First-principles data

Crystal & System & Theory & Remark & Result \\
\hline
m-Hf$_{0.5}$Zr$_{0.5}$O$_2$ (-111) slab in vacuum (P21/c, 6 cation layers) & Hf and Zr in alternate planes, with 2 H2O taken up on each face, doped with 2 N for O and 1 O vacancy per 44 Å² cell, dopants in the outermost cation layer at the face with the higher vacuum level before doping & r²SCAN+rVV10 & not checked against measurements; sensitive to the arrangement of H; the k-mesh can miss a band edge & IE on the side of the slab with the higher vacuum level before doping 5.69 eV; I$_P$ at the lower-vacuum-level face (pre-doping) 6.50 eV; EA on the side with the higher vacuum level before dopant incorporation 1.43 eV; χ at the face whose vacuum level was lower before doping 2.24 eV; calculated energy band gap (counting any surface states) 4.26 eV \\
a free-standing (100) film of 3 cation layers cut from polar orthorhombic (Pca21) ZrO2 & polar axis c, bare & one-shot HSE06 on r²SCAN+rVV10 orbitals and geometries & this method missed its lab check; it may have no barrier to the lower form; only metastable; the k-mesh can miss a band edge & ionisation potential from the bulk valence band maximum at the higher-vacuum-level face 8.61 eV; depth of the bulk valence band maximum below the lower of the two surface vacuum levels 8.37 eV \\